First-principles data

At the PBE+rVV10L level, WTiO<sub>4</sub> (Cmmm) (+3% [010] uniaxial strain, lateral dimensions fixed) shows a density of states within about 0.2 eV of the Fermi energy of 0.597 states/eV per atom.
At the GGA-PBEsol level, Hf<sub>3</sub>Zr<sub>2</sub>N<sub>5</sub> (Immm) (-4.5% [010] uniaxial strain, lateral dimensions fixed) shows a density of states within about 0.2 eV of the Fermi energy of 0.283 states/eV per atom, an elastic strain energy of 54.48 meV per atom and a uniaxial stress (tension positive) of -36.84 GPa.
At the GGA-PBE level, Co<sub>3</sub>Al<sub>4</sub> (Cm) shows a density of states within about 0.2 eV of the Fermi energy of 0.630 states/eV per atom.
According to GGA-PBE, Cd<sub>3</sub>In (R-3m) has a density of states within about 0.2 eV of the Fermi energy of 0.369 states/eV per atom and an average Fermi velocity of 10.04 10⁵ m/s.
According to vdW-DF-cx, InGaAsSb (Pmm2) (P = 2 GPa) has a density of states within about 0.2 eV of the Fermi energy of 0.383 states/eV per atom.
According to r²SCAN, Hf<sub>2</sub>CB (R-3m) has a density of states within about 0.2 eV of the Fermi energy of 0.358 states/eV per atom and an average Fermi velocity of 6.353 10⁵ m/s.
At the SCAN level, rutile-type tungsten(IV) oxide (under biaxial strain of +1.6% in the (001) plane) shows a density of states within about 0.2 eV of the Fermi energy of 0.261 states/eV per atom, an elastic strain energy of 12.24 meV per atom and an average in-plane stress (tensile positive) of 11.44 GPa.
At the GGA-PBE level, Ta3NbN4 (Pmm2) shows a density of states within about 0.2 eV of the Fermi energy of 0.044 states/eV per atom.
According to GGA-PBE, Cd3Zn2O5 (R-3m) (+2% uniaxial strain along [0001], other dimensions held) (remark: doubtful) has a density of states within about 0.2 eV of the Fermi energy of 0.023 states/eV per atom.
At the revPBE level, CoNiSi<sub>4</sub> (P4/mmm) (under biaxial strain of -2.4% in the (001) plane) shows a density of states within about 0.2 eV of the Fermi energy of 0.187 states/eV per atom, an elastic strain energy of 10.03 meV per atom and an average in-plane stress (tensile positive) of -5.213 GPa.
At the GGA-PBEsol level, vacancy-ordered double perovskite Rb<sub>2</sub>WCl<sub>6</sub> (under biaxial strain of -2% in the (111) plane) shows a density of states within about 0.2 eV of the Fermi energy of 1.090 states/eV per atom, an elastic strain energy of 3.198 meV per atom and an average in-plane stress (tensile positive) of -0.804 GPa.
According to GGA-PBE, ZrTaSnS<sub>6</sub> (P3m1) (P = 4 GPa) has a density of states within about 0.2 eV of the Fermi energy of 0.261 states/eV per atom.
According to GGA-PBEsol, Mn<sub>2</sub>As (dimanganese arsenide) (P4/nmm) (+2.4% [110] uniaxial strain) has a density of states within about 0.2 eV of the Fermi energy of 0.575 states/eV per atom, a degree of spin polarisation around E<sub>F</sub> of -33.51 %, a largest single-site spin moment (m<sub>max</sub>) of 2.951 μ_B, an elastic strain energy of 4.626 meV per atom and a uniaxial stress (tension positive) of 4.877 GPa. When unstrained Mn2As (tetragonal, P4/nmm) is measured, the ordered moment is 3.5 μB (for Mn, 290 K, Mn II site).
According to GGA-PBEsol, CaMgCuO3 (Imm2) (at 8 GPa) has a density of states within about 0.2 eV of the Fermi energy of 0.115 states/eV per atom.
At the LAK level, MoW<sub>2</sub> (Fmmm) shows a density of states within about 0.2 eV of the Fermi energy of 0.399 states/eV per atom.
At the revPBE level, MnRh<sub>3</sub>B<sub>2</sub>C<sub>2</sub> (P-6m2) shows a density of states within about 0.2 eV of the Fermi energy of 0.279 states/eV per atom.
According to GGA-PBEsol, TaRu<sub>2</sub>Al (P4/mmm) (+2.25% [100]/[001] shear strain) has a density of states within about 0.2 eV of the Fermi energy of 0.229 states/eV per atom, an average Fermi velocity of 4.876 10⁵ m/s, an elastic strain energy of 2.696 meV per atom and a shear stress of 2.652 GPa.
According to revPBE, rock-salt HfN (Fm-3m) has a density of states within about 0.2 eV of the Fermi energy of 0.316 states/eV per atom.
At the TPSS level, Ge5C3 (Pmm2) shows a density of states within about 0.2 eV of the Fermi energy of 0.107 states/eV per atom.
According to r²SCAN, Nb2SSe3 (P3m1) has a density of states within about 0.2 eV of the Fermi energy of 0.844 states/eV per atom.
At the LDA level, CdCuO2 (R3m) (+1% uniaxial strain along [0001]) shows a density of states within about 0.2 eV of the Fermi energy of 0.810 states/eV per atom, an average Fermi velocity of 1.916 10⁵ m/s and a largest single-site spin moment (m<sub>max</sub>) of 0.000 μ_B.
According to PW91, Au<sub>2</sub>In (P6<sub>3</sub>/mmc) (P = 2.5 GPa) has a density of states within about 0.2 eV of the Fermi energy of 0.278 states/eV per atom.
At the LDA level, WMoN2 (P3m1) (+1.5% biaxial strain in the (0001) plane) shows a density of states within about 0.2 eV of the Fermi energy of 0.349 states/eV per atom and an average in-plane stress (tensile positive) of 11.21 GPa.
At the r²SCAN level, CoCu (Pm-3m) shows a density of states within about 0.2 eV of the Fermi energy of 0.829 states/eV per atom, an average Fermi velocity of 3.525 10⁵ m/s, a degree of spin polarisation around E<sub>F</sub> of -64.75 % and a largest single-site spin moment (m<sub>max</sub>) of 1.787 μ_B.